DFT results

## Ti$_{4}$Fe$_{2}$IrRh [#129], 2 + 2 superlattice
PBEsol+SOC results
net magnetization: 0.17 μB per atom